Calculated properties

Q: What does HSE06 give for a Ga vacancy near the interface of Al2O3 on GaN(0001) (3.4-Å depth in GaN relative to interface 1, (0001) (Ga-polar) GaN face adjoining Al2O3, bonded to 4 N atoms) (remark: one site in one model; the defect moves or rebonds away from this site; includes a wider rearrangement of the stack; not converged with the cell's size; this method missed its lab check)?
A: The defect level above the GaN VBM for a change of charge from +4 to +3 with atoms frozen in the initial-state geometry is 1.37 eV, the Franck-Condon relaxation energy in charge state +3 after the vertical transition from +4 is 0.99 eV, the defect level above the GaN VBM for a change of charge from +3 to +4 with atoms frozen in the initial-state geometry is -0.34 eV, the Franck-Condon relaxation energy in charge state +4 after the vertical transition from +3 is 0.73 eV and the configuration coordinate displacement ΔQ for the +4/+3 transition is 2.2 amu^½ Å.